Simulation summary

compound, space group, system, method, remark, result
tetragonal RhCu4Zn5 (101), No. 123, slab thickness = 11.6 Å, DFT-PBEsol, -, workfunction 4.37 eV
orthorhombic CrRu3 (100), No. 44, slab thickness = 5.3 Å, DFT-r2SCAN, "doubtful: a missing or small moment may come from starting with too little spin, or none", workfunction 4.52 eV
tetragonal Ba2MgZn3Ga4, No. 115, "point defect V_Ga^{×} (site 1 of 3), 30-atom simulation cell, with respect to the elemental phases", r2SCAN+SOC, doubtful: it includes the strain energy of another functional's geometry, defect formation enthalpy ΔH_f 0.94 eV
monoclinic InGaS2 (001), No. 15, slab thickness = 11.9 Å, DFT-r2SCAN, -, E_surf 0.47 J/m^2
Zr3TaN4, R-3m, "neutral Zr-on-Ta antisite, 32-atom cell, from the pure elements", SG4, doubtful: it includes the strain energy of another functional's geometry, defect formation enthalpy ΔH_f -1.73 eV
orthorhombic Cu2HgSnSe2S2, No. 42, -, MACE-MPA-0 (machine-learned potential), -, VRH shear modulus G 17.94 GPa; Young's modulus (Voigt–Reuss–Hill average) 48.45 GPa; highest Γ-point phonon frequency of the simulation cell 283.1 cm-1; Cu2HgSnSe4–Cu2HgSnS4 mixing energy (I-42m endmembers as reference) 3.315 meV/atom; Poisson's ratio from the Hill-averaged bulk and shear moduli 0.350; aggregate compressional wave velocity V_P 3.644 km/s
Ca2Au3Zn4Al, P-4m2, "neutral Al-on-Au antisite (8-fold site), 30-atom cell", DFT-HSE06, -, mean density of states in a window of roughly ±0.4 eV centred on E_F 0.357 states/eV per atom
TiSi2, P3212, "Cr substituting for Si, 1 in 18", PET-OMat-S (machine-learned potential), -, substitution energy 1.39 eV
Hf2TaSe6, R-3, "sheet, 1 layer", v2-sregTM, doubtful, mean density of states in a window of roughly ±0.2 eV centred on E_F 0.444 states/eV per atom
monoclinic VNiGe (010), No. 11, slab thickness = 12.1 Å, DFT-HSE06, -, theoretical VBM–CBM gap 0.00 eV
ZrAuGa, Pnma, "Zn substituting for Ga, 1 in 8", DFT-r2SCAN, "doubtful: the cells may differ in a second way, such as a distortion that only some of them made, so their differences needn't come from the stated change", substitution energy 1.06 eV
Sc4ZrRh5, P4/mmm, "(110) surface, 9.1 Å film", DFT-HSE06, doubtful, mean density of states in a window of roughly ±0.2 eV centred on E_F 0.452 states/eV per atom
WPd8, I4/mmm, "(110) surface, 11.6 Å film", DFT-PBEsol, -, mean density of states in a window of roughly ±0.2 eV centred on E_F 0.816 states/eV per atom
monoclinic Zn2SSe, No. 6, "point defect N_Se (site 2 of 4), sublattice concentration 1/8", DFT-r2SCAN, -, substitution energy 3.22 eV
monoclinic ZrTeSe4, No. 12, "point defect V_Zr^{×}, 36-atom simulation cell, with respect to the elemental phases", DFT (LDA), doubtful: it includes the strain energy of another functional's geometry, defect formation enthalpy ΔH_f 6.37 eV
Ga4NP2Sb, P3m1, "(11-20) surface, 5.7 Å film", DFT-r2SCAN, -, E_surf 0.40 J/m^2